Task: estimate the HSE06 hybrid DFT result for La on Al's site in alpha-Al2O3 in R-3c (charge +1, spin 1/2, about C1 symmetry, nucleus: Al with 6 O at 1.78 to 2.22 Å, 2.22 Å from the atom with the most spin) (remark: the isotropic part lacks core polarization).
Answer: principal ²⁷Al hyperfine coupling of smallest magnitude -20.0 MHz, principal ²⁷Al hyperfine coupling of second-largest magnitude -20.8 MHz and largest-magnitude principal component of A(²⁷Al) -21.5 MHz